DFT results

At the ωB97X-D3(BJ) level, the reactant complex of the gas-phase ligand exchange TaH3Cp2 + AlCl3 → TaH3CpCl + AlCpCl2 (singlet) shows a ΔS(298 K, 1 bar) relative to separated reactants of -172.2 J/(mol K), an internuclear distance R(Ta–Al) of the additional bond between the two reactant fragments of 3.27 Å, a MBO(Ta–Al) for the additional bond between reactants 1 and 2 of 0.26, an internuclear distance R(H–Al) of the additional bond between the two reactant fragments of 1.67 Å, a MBO(H–Al) for the additional bond between reactants 1 and 2 of 0.37 and a Hirshfeld group charge Q of the atoms originating from the first reactant of 0.36 e.

According to ωB97X-D3(BJ), the reactant complex of the gas-phase ligand exchange Rh(EtCp)(chd) + Al(CH3)3 → Rh(CH3)(chd) + Al(EtCp)(CH3)2 (singlet; chd: 1,3-cyclohexadiene) has a ΔS(298 K, 1 bar) relative to separated reactants of -193.8 J/(mol K) and a Hirshfeld group charge Q of the atoms originating from the first reactant of 0.23 e.

At the ωB97X-D3(BJ) level, the pre-reaction complex of the gas-phase protolysis Ta(CH3O)2Cl3 + CH3OH → Ta(CH3O)3Cl2 + HCl (singlet spin state) shows a ΔS(298 K, 1 bar) relative to separated reactants of -155.7 J/(mol K) and a Hirshfeld group charge Q of the atoms originating from the first reactant of -0.19 e.

At the ωB97X-D3(BJ) level, an intermediate in the gas-phase formation of MoO2ClI and TiCl3I from MoO2I2 and TiCl4 via ligand exchange (total spin 0, having both the existing and the new bonds) shows a ΔS(298 K, 1 bar) relative to separated reactants of -160.8 J/(mol K) and a Hirshfeld group charge Q of the atoms originating from the first reactant of 0.09 e.

According to ωB97X-D3(BJ), the reactant complex of the gas-phase ligand exchange SiH3N(CH3)2 + BBr3 → SiH2BrN(CH3)2 + BHBr2 (singlet) has a ΔS(298 K, 1 bar) relative to separated reactants of -196.4 J/(mol K), an internuclear distance R(N–B) of the additional bond between the two reactant fragments of 1.61 Å, a MBO(N–B) for the additional bond between reactants 1 and 2 of 0.84 and a Hirshfeld group charge Q of the atoms originating from the first reactant of 0.33 e.

At the ωB97X-D3(BJ) level, an intermediate in the gas-phase formation of Pt(CH2CHCH2)Cl and Si(CH2CHCH2)(CH3)3 from Pt(CH2CHCH2)2 and SiCl(CH3)3 via ligand exchange (singlet state, reacting bonds present: old Pt–C and new Pt–Cl only) shows a ΔS(298 K, 1 bar) relative to separated reactants of -161.5 J/(mol K), an internuclear distance R(Pt–Si) of the additional bond between the two reactant fragments of 2.32 Å, a MBO(Pt–Si) for the additional bond between reactants 1 and 2 of 0.80 and a Hirshfeld group charge Q of the atoms originating from the first reactant of 0.29 e.

At the ωB97X-D3(BJ) level, the product-side complex on the gas-phase ligand-exchange pathway from NiCl2 + Al(C2H5)3 to Ni(C2H5)Cl + Al(C2H5)2Cl (on the triplet surface) shows a ΔS(298 K, 1 bar) relative to separated reactants of -151.8 J/(mol K), an internuclear distance R(Cl–Al) of the additional bond between the two reactant fragments of 2.30 Å, a MBO(Cl–Al) for the additional bond between reactants 1 and 2 of 0.60, a Hirshfeld group charge Q of the atoms originating from the first reactant of 0.06 e and an α minus β electron population on the first reactant's atoms of 1.72.

At the ωB97X-D3(BJ) level, the pre-reaction complex of the gas-phase protolysis RhCl(PF3)2 + H2O2 → Rh(OOH)(PF3)2 + HCl (singlet spin state) shows a ΔS(298 K, 1 bar) relative to separated reactants of -167.1 J/(mol K) and a Hirshfeld group charge Q of the atoms originating from the first reactant of -0.10 e.